{"compound": "BaZnAlSi2", "space_group": "I-4m2", "system": "(100) surface, 8.9-Å-thick slab", "method": "PBEsol+D3(BJ)", "vacuum work function [eV]": 3.5}
{"compound": "Y2AgSe", "space_group": "Cmcm", "system": "(001) surface, 6.2-Å-thick slab", "method": "r²SCAN", "vacuum work function [eV]": 3.0}
{"compound": "NiCu5", "space_group": "P-3m1", "system": "(10-10) surface, 6.5-Å-thick slab", "method": "r²SCAN", "vacuum work function [eV]": 4.5}
{"compound": "ScZr4N5", "space_group": "I4/m", "system": "(110) surface, 5.1 Å film", "method": "DFT-LDA", "remark": "doubtful", "vacuum work function [eV]": 2.8}
{"compound": "Sc2CoGa", "space_group": "Fm-3m", "system": "(110) surface, 9.0-Å-thick slab", "method": "SOGGA", "remark": "not the ground state", "vacuum work function [eV]": 3.5}
{"compound": "Rh2Sb", "space_group": "Pnma", "system": "(100) surface, 11.4 Å film", "method": "GGA-PBEsol", "vacuum work function [eV]": 4.5}
{"compound": "PbTe2", "space_group": "Pnnm", "system": "(001) surface, 7.1-Å-thick slab", "method": "r²SCAN", "vacuum work function [eV]": 4.5}
{"compound": "NaTiS2", "system": "(11-20) film, about 10 Å thick, with K for the outermost Na", "method": "GGA-PBEsol", "vacuum work function [eV]": 3.0}